Simulation summary

1. aqueous equilibrium [AuCl2]⁻ + Cl⁻ ⇌ [AuCl3]²⁻: DLPNO-CCSD(T)/CBS//B3LYP-D4 plus ωB97M-V/SMD solvation with no outer waters (remark: the same calculation in ωB97M-V/SMD missed its lab check; the method's mean absolute error on like measurements is 9.5 log units) log10 of the complex formation constant at 25 °C -12.5